Simulation summary

## orthorhombic intermetallic Ni₃HgAlGa (space group Pmmm)
vdW-DF3-opt1 results
density of states within about 0.4 eV of the Fermi level: 0.466 states/eV per atom

## tetragonal intermetallic Cd₄AgAl₃ (space group P4/mmm)
PET-MAD-S 1.6 (machine-learned potential) results
formation energy: 0.10 eV/atom

## monoclinic Rb₃NbSe₃Te (space group Cm), ordered, space group Cm, 53% unlike pairs
PET-OMAD-S+D3(BJ) (machine-learned potential) results
volume: 33.0 Å³/atom

## LaSO (space group Cmce), -2.4% biaxial strain in the (010) plane
r2SCAN meta-GGA results
mean electron effective mass: 0.67 m_e

## monoclinic InGaB₄As₆ (space group Cm), uniaxially strained by -3% along [001], zero transverse strain
DFT (PBEsol) results
energy relative to the unstrained cell: 10.89 meV/atom
uniaxial stress, positive in tension: -6.917 GPa

## orthorhombic Cu₂CdSiS₄ (space group Aem2)
HSE06 hybrid DFT results
calculated band gap: 0.00 eV
measured: Cu2CdSiS4 (orthorhombic, Pmn21): band gap 2.45 eV

## monoclinic barium antimonide BaSb₃ (space group P2₁/c), pressurized to 2 GPa
HSE06 hybrid DFT results
calculated smallest direct gap: 0.904 eV

## tetragonal mercury lead selenide HgPbSe (space group P4/nmm)
DFT (PBEsol) results
formation energy: -0.33 eV/atom

## cubic intermetallic HfAgZn₂ (space group Fm-3m)
HSE12 results
volume: 16.7 Å³/atom

## LiInGeS4 (space group I-4)
HSE06 hybrid DFT results
volume: 24.1 Å³/atom

## tetragonal K₅AgO₂Se (space group P4/mmm), uniaxial [001] strain of -1%
DFT-LDA results
mean electron effective mass: 0.50 m_e

## tetragonal intermetallic HfNi₂Al₅ (space group I4/mmm), under biaxial strain of -4.5% in the (001) plane
r2SCAN meta-GGA results
volume: 13.4 Å³/atom

## tetragonal intermetallic Co₂MnGa (space group P4/mmm), ordered, space group P4/mmm, 67% unlike pairs
DFT (PBEsol) results
volume: 11.2 Å³/atom

## orthorhombic intermetallic YLuNi₂In₄ (space group Amm2)
HSE06 hybrid DFT results
calculated band gap: 0.00 eV

## ZnInPS (space group R3m)
RPA@r²SCAN results
remark: doubtful: it includes the strain energy of another functional's geometry
formation energy: -0.64 eV/atom

## orthorhombic BAl₃Sb₂As₂ (space group Cmm2)
PET-OMat-S (machine-learned potential) results
bulk modulus: 66 GPa

## cubic krypton (space group Fm-3m), pressurized to 4 GPa
DFT-LDA results
mean electron effective mass: 0.33 m_e
measured: Kr (solid, Fm-3m) at ambient pressure: electron mass 0.5 m_e (from Wannier series of methyl iodide impurity, impurity absorption spectra)

## tetragonal Na₂ZnSiS₄ (space group I-4), pressurized to 2 GPa
TASK results
calculated smallest direct gap: 5.180 eV

## Ge3Bi2Te6 (space group R3m), at 4 GPa
HSE06 hybrid DFT results
density of states within about 0.4 eV of the Fermi level: 0.193 states/eV per atom

## rhombohedral intermetallic Rh₂Pd₃ (space group R-3m)
DFT (PBEsol) results
density of states within about 0.2 eV of the Fermi level: 1.716 states/eV per atom

## trigonal cesium indium bismuth hydride CsInBiH (space group P3m1), under biaxial strain of +2% in the (0001) plane
DFT (PBEsol) results
onset of strong absorption (10 per μm): 1.313 eV
reflectance at 589 nm: 37.55 %
refractive index at 589 nm: 3.644
extinction coefficient at 589 nm: 1.331
refractive index at 193 nm: 0.649
extinction coefficient at 193 nm: 1.429

## trigonal Ta₂HfS₂Se₄ (space group P3m1)
r²SCAN+rVV10 results
volume: 22.9 Å³/atom

## orthorhombic intermetallic TaNbMo₂ (space group Pmmm), under biaxial strain of -2% in the (010) plane
DFT (PBEsol) results
remark: without LO-TO splitting
highest zone-center phonon frequency: 271 cm-1

## rhombohedral CrHfCN (space group R3m)
PET-OMat-S (machine-learned potential) results
remark: not the ground state
lowest optical phonon at the zone centre (negative if imaginary): 140.7 cm⁻¹